Computed values

- orthorhombic ordered Ga<sub>0.2</sub>Al<sub>0.8</sub>P in Imm2: DFT-r2SCAN phonon free energy at 50 K 55 meV atom⁻¹, phonon free energy at 100 K 54 meV atom⁻¹, phonon free energy at 200 K 44 meV atom⁻¹, phonon free energy at 298 K 26 meV atom⁻¹, phonon free energy at 600 K -68 meV atom⁻¹, phonon free energy at 1000 K -249 meV atom⁻¹
- cubic Ca<sub>3</sub>Pb in Pm-3m: r²SCAN+SOC (remark: The undoped crystal's own electrons and holes change the coefficient by 10 μV/K or more up to 10²⁰ per cm³ at 300 K, up to 10²¹ at 600 K and up to 10²¹ at 900 K, and the second set's often at heavier doping and lower temperature too. Those values, of which some even have their sign reversed, hang on the overlap, and on giving electrons and holes the same relaxation time. r2SCAN can close a real gap. HSE06 gives these bands no gap) intrinsic Seebeck coefficient at 300 K -15 μV K⁻¹, intrinsic Seebeck coefficient at 600 K -23 μV K⁻¹, intrinsic Seebeck coefficient at 900 K -35 μV K⁻¹